Computed values

Q: What does LDA give for WTeO₆ in R3̄?
A: The static dielectric constant is 33.1.